amorphous Ga2O3, O atom (bonded to 3 Ga at 1.82 to 1.95 Å) (the lower in coupling of 2 such), defect-free, quenched sample 8 by LAK on r2SCAN geometries (remark: such values missed their lab check; a learned potential made the glass) → C_Q(¹⁷O) 4.44 MHz
amorphous InGaO_x (In/Ga = 1/5), O atom (bonded to 1 In and 2 Ga at 1.82 to 2.09 Å), melt-quench model no. 6, without defects by LAK on r2SCAN geometries (remark: such values missed their lab check; a learned potential made the glass) → C_Q(¹⁷O) 5.54 MHz
amorphous Ga-Zn oxide (Ga:Zn = 2:1), O atom (bonded to 2 Ga and 1 Zn; 2.98 Å from the defect) at an O vacancy holding one H (charge +1; as H on metal; the missing O was bonded to 2 Ga and 1 Zn; nearest metals Ga at 1.6 Å, Zn at 2.4 Å, Ga at 2.4 Å, Ga at 3.1 Å and Ga at 3.1 Å) by LAK on r2SCAN geometries (remark: such values missed their lab check; a learned potential made the glass) → C_Q(¹⁷O) 4.45 MHz
amorphous Ga-Zn oxide (Ga:Zn = 5:1), O atom (bonded to 3 Ga; 3.70 Å from the defect) at interstitial H (charge -1; as a hydroxyl; nearest metals Ga at 2.4 Å, Zn at 2.5 Å, Zn at 2.5 Å, Ga at 2.6 Å and Ga at 2.7 Å) by r2SCAN (remark: such values missed their lab check; a learned potential made the glass; metals trap two of the electrons; includes a lasting rearrangement of the glass) → C_Q(¹⁷O) 5.25 MHz, asymmetry parameter of the nuclear quadrupole interaction 0.55
amorphous InGaO_x (In/Ga = 1/1), O atom (bonded to 4 In; 2.59 Å from the defect) at interstitial H (charge -1; as H on metal; nearest metals Ga at 1.7 Å, In at 1.9 Å, Ga at 2.9 Å, Ga at 3.0 Å and In at 3.5 Å) by HSE06 on r2SCAN geometries (remark: such values missed their lab check; a learned potential made the glass; usually not the lowest form at this charge) → C_Q(¹⁷O) 3.39 MHz
amorphous In-Ga-Zn oxide (In:Ga:Zn = 5:1:6), O atom (bonded to 1 In, 1 Ga and 1 Zn; to 2 In, 1 Ga and 1 Zn without the defect; 1.80 Å from the defect) at interstitial H (charge -1; as a hydroxyl; nearest metals Ga at 2.4 Å, In at 2.5 Å, Ga at 2.5 Å, Zn at 2.6 Å and Zn at 2.6 Å) by r2SCAN (remark: such values missed their lab check; a learned potential made the glass; it may ionize in a larger cell; metals trap two of the electrons, and in HSE06 such forms are almost never as stable as charge +1; includes a lasting rearrangement of the glass) → C_Q(¹⁷O) 3.38 MHz, asymmetry parameter of the nuclear quadrupole interaction 0.14
amorphous InGaO_x (In/Ga = 2/1), O atom (bonded to 4 In; 3.26 Å from the defect) at interstitial H (charge +1; as a hydroxyl; nearest metals In at 2.5 Å, In at 2.6 Å, In at 2.8 Å, Ga at 2.9 Å and In at 3.0 Å) by HSE06 on r2SCAN geometries (remark: such values missed their lab check; a learned potential made the glass; includes a lasting rearrangement of the glass) → C_Q(¹⁷O) 1.39 MHz
amorphous In2O3, O atom (bonded to 3 In at 2.07 to 2.11 Å) (the lower in coupling of 2 such), melt-quench model no. 7, without defects by LAK on r2SCAN geometries (remark: such values missed their lab check; a learned potential made the glass) → C_Q(¹⁷O) 4.29 MHz
amorphous GaZnO_x (Ga/Zn = 1/2), O atom (bonded to 1 Ga and 3 Zn at 1.93 to 2.04 Å), melt-quench model no. 6, without defects by LAK on r2SCAN geometries (remark: such values missed their lab check; a learned potential made the glass) → C_Q(¹⁷O) 1.34 MHz
amorphous In-Ga-Zn oxide (In:Ga:Zn = 3:2:1), O atom (bonded to 2 In and 1 Ga; 2.18 Å from the defect) at interstitial H (charge -1; as a hydroxyl; nearest metals Ga at 2.5 Å, In at 2.6 Å, Zn at 2.6 Å, Zn at 3.0 Å and In at 3.1 Å) by r2SCAN (remark: such values missed their lab check; a learned potential made the glass; it may ionize in a larger cell; metals trap two of the electrons, and in HSE06 such forms are almost never as stable as charge +1; includes a lasting rearrangement of the glass) → C_Q(¹⁷O) 4.79 MHz, asymmetry parameter of the nuclear quadrupole interaction 0.27
amorphous In-Ga-Zn-O (In:Ga:Zn = 2:3:1), O atom (bonded to 1 In and 2 Ga; 2.71 Å from the defect) at interstitial H (charge +1; as a hydroxyl; nearest metals Ga at 2.5 Å, In at 2.6 Å, Ga at 2.7 Å, In at 2.9 Å and Ga at 2.9 Å) by HSE06 on r2SCAN geometries (remark: such values missed their lab check; a learned potential made the glass) → C_Q(¹⁷O) 5.45 MHz
amorphous InZnO_x (In/Zn = 1/1), O atom (bonded to 2 In and 3 Zn at 1.91 to 2.43 Å), melt-quench model no. 5, without defects by LAK on r2SCAN geometries (remark: such values missed their lab check; a learned potential made the glass; the sign means little, as η is near 1) → C_Q(¹⁷O) -1.56 MHz
amorphous InZnO_x (In/Zn = 1/3), O atom (bonded to 4 Zn at 1.93 to 2.03 Å), melt-quench model no. 6, without defects by LAK on r2SCAN geometries (remark: such values missed their lab check; a learned potential made the glass) → C_Q(¹⁷O) -1.96 MHz
amorphous InZnO_x (In/Zn = 5/1), O atom (bonded to 4 In; 3.09 Å from the defect) at an O vacancy (charge 0; the missing O was bonded to 1 In and 2 Zn; nearest metals Zn at 1.6 Å, Zn at 1.6 Å, In at 1.8 Å, In at 3.1 Å and In at 3.6 Å) by HSE06 on r2SCAN geometries (remark: such values missed their lab check; a learned potential made the glass) → C_Q(¹⁷O) 3.76 MHz
amorphous In-Ga-Zn-O (In:Ga:Zn = 4:1:1), O atom (bonded to 3 In and 1 Ga; 2.82 Å from the defect) at an O vacancy with one H 3.2 Å away (charge -1; as H on metal; the missing O was bonded to 2 In, 1 Ga and 1 Zn; the metals nearest to the vacant site are Ga at 1.5 Å, In at 1.9 Å, In at 2.1 Å, Ga at 3.7 Å and In at 3.8 Å) by LAK on r2SCAN geometries (remark: such values missed their lab check; a learned potential made the glass; it may ionize in a larger cell; metals trap two of the electrons, and in HSE06 such forms are almost never as stable as charge +1; includes a lasting rearrangement of the glass) → C_Q(¹⁷O) -2.32 MHz
amorphous InZnO_x (In/Zn = 2/1), O atom (bonded to 2 In and 2 Zn; 3.47 Å from the defect) at interstitial H (charge -1; as a hydroxyl; nearest metals In at 2.2 Å, In at 2.5 Å, Zn at 2.5 Å, In at 2.9 Å and Zn at 3.2 Å) by LAK on r2SCAN geometries (remark: such values missed their lab check; a learned potential made the glass; it may ionize in a larger cell; metals trap two of the electrons, and in HSE06 such forms are almost never as stable as charge +1; the sign means little, as η is near 1) → C_Q(¹⁷O) 2.74 MHz